[MACE-MPA-0 (machine-learned potential)] Al2AsGaP2 (11-20) surface in P3m1, 3.9 Å thick film: γ_surf = 0.7 J m⁻²
[PBE] Br4Cd3F2 in I4/mmm: atomic volume = 32 Å^3/atom
[PBE+D3(BJ)] In6TeSSe4 in Cm: mean interlayer spacing ⟨d⟩ = 8.354 angstrom
[r²SCAN] GeSi3 in C2/m: calculated band gap = 0.7 eV
[HSE06@PBE] Sn4TeS3Se4 in P3m1, sheet, 2 layers: valence band maximum below the vacuum level = 6.3 eV
[PBE+rVV10L] NbSn2Se6 (niobium tin selenide), 2D slab: N(E) within ~0.4 eV of EF = 0.315 states/eV per atom
[LDA] CdI2-type Se2Sn, 2D slab, 1L: valence band maximum below the vacuum level = 6.1 eV
[PBE] ordered Si0.5Ge0.5 in Pm: lattice parameter a = 6.524 angstrom, lattice constant b = 3.950 angstrom, cell length c = 6.847 angstrom
[PBE] Ba3HfTi2O9 in Pmm2, V substituting for Ti, 1 in 4 (remark: doubtful): largest on-site spin moment = 0.868 μ_B
[LDA] PdS2 (palladium sulfide) in Pbca, (010) facet, 11.2 Å thick film: mean distance to the closest neighbouring atom = 2.141 angstrom, vertical distance between the film's topmost and bottommost nuclei = 9.840 angstrom, minimum nearest-neighbour distance = 2.052 angstrom
[r²SCAN] Y2Sc4In2CN7 in Fdd2, far pair (remark: doubtful: the moment doesn't fit the electron count, so bands are partly filled on this k-mesh): calculated widest gap in the density of states around EF = 0.451 eV, calculated occupied-unoccupied gap = 0.000 eV
[PBE] BN, thin film exposing the (110) face, thickness ~9 Å, Al replacing the outermost B atoms: valence band maximum below the vacuum level = 2.8 eV
[r²SCAN] La-Pt-Bi compound La3Pt3Bi4 in I-43d, Vac_Pt^{×} defect, supercell of 40 atoms: mean radial displacement of the defect's first coordination shell (positive outward) = -0.055 angstrom, maximum host-atom displacement Δr_max = 0.079 angstrom
[SevenNet-0 (machine-learned potential)] ordered Ta0.5Nb0.5P in P-6m2, vanadium replacing tantalum, 1/9 substitution: substitutional energy = 0.3 eV
[PBEsol] ordered ZnS0.6Se0.4 in R3m: atomic volume = 20 Å^3/atom
[revTPSS] GaIn2SeTe2 in P3m1, Pb_In defect (next to 6 Te), 12.5% Pb substitution: N(E) within ~0.4 eV of EF = 0.390 states/eV per atom
[PBEsol] Ge4HfSn2SiO16 in P1: effective mass of electrons = 0.58 m₀
[HSE06@PBE] Ba2CaB2O6 in C2/m, (100) surface, 12.6 Å film: EA = 0.8 eV
[MACE-MPA-0+D3(BJ) (machine-learned potential)] cubic Cu3N, Vac_Cu^{×} defect, supercell size: 32 atoms, chemical potential limit: N-rich: defect formation energy = 0.8 eV
[HSE06@PBE] rutile HfO2 in P42/mnm, (001) surface, 9.6 Å film: valence band maximum below the vacuum level = 7.3 eV
[r²SCAN] CoNi3Si8 (cobalt nickel silicide) in Pm-3m, Co_i^{×} defect, 24-atom supercell, referenced to the pure elements (remark: doubtful: it includes the strain energy of another functional's geometry): defect formation energy = 0.4 eV
[PBE] TaN (tantalum nitride), thin film exposing the (10-10) face, thickness ~8 Å, Mo replacing the outermost Ta atoms: N(E) within ~0.2 eV of EF = 0.653 states/eV per atom, degree of spin polarisation around EF = -6.11 %, largest on-site spin moment = 0.332 μ_B
[HSE06@PBE] LiAlF4 in P-43m, (110) surface, 11.7 Å film: valence band maximum below the vacuum level = 11.6 eV
[PBE] Nb-W compound NbW2 in I4/mmm, biaxially strained by -1.6% in the (001) plane: N(E) within ~0.4 eV of EF = 0.438 states/eV per atom